Computed values

r²SCAN+rVV10 shifted to the HSE06 gap predicts that In2GeS (I-42d) has a refractive index perpendicular to the c axis at 589 nm of 3.94 and a refractive index at 589 nm for light polarized along c of 4.35.

r²SCAN gives Y₂ScZn₃ (#164) a DOS at the Fermi level of 0.82 per eV per atom.

r²SCAN gives Hf2InB (P63/mmc) a R(450 nm) of 39 %, a R(550 nm) of 44 %, a R(633 nm) of 44 % and a R(650 nm) of 45 %.

r²SCAN+rVV10 gives Rb₃YBi₂S₆ (#12) a density of states effective mass for electrons of 0.94 mₑ, an effective density of states for electrons at room temperature of 2.3e+19 cm⁻³, an energy offset of the second conduction band from the first of 1.00 eV, a mh* of 1.2 mₑ, a hole density-of-states effective mass of 4.6 mₑ and a NV (300 K) of 2.5e+20 cm⁻³.